First-principles data

Ti3Sn(100) slab (space group I4/mmm, tetragonal), film thickness 4.0 Å by r2SCAN+D3(BJ) -> density of states within about 0.2 eV of the Fermi energy 0.995 states/eV per atom
Pd4Ni2Ge2Si (space group Amm2), (010) surface, 16.3 Å film by N12 (remark: doubtful: it includes the strain energy of another functional's geometry) -> specific surface energy 1.76 J/m²
WC-type zirconium monotelluride, Zr-site Ta (TaZr), 1 of 18 replaced by PET-OMAD-S (machine-learned potential) -> substitution energy 2.27 eV
Cu2InSeS2 (space group Cc, monoclinic), Se-site As (AsSe), 1 of 6 replaced by BEEF-vdW (remark: doubtful: it includes the strain energy of another functional's geometry) -> substitution energy 0.99 eV
CsMnF4 (space group P4/n, tetragonal), neutral F vacancy (VF) (3-fold site), calculated in a cell of 24 atoms by r2SCAN+rVV10 -> net magnetic moment of the simulation cell (spin only) 17 Bohr magnetons, max. atomic spin moment ms 4.124 Bohr magnetons
Fe2Pd4Ni5 (space group C2/m, monoclinic) by r2SCAN meta-GGA -> average nearest-neighbor distance around Fe (CN = 12) 2.570 Å
AsP3 (space group P-1, triclinic) by vdW-DF2 -> E_f 0.02 eV per atom
MnNiF6(11-20) slab (space group R-3, rhombohedral), film thickness 9.9 Å by HSE06 hybrid DFT -> magnetic moment 0.62 μB/atom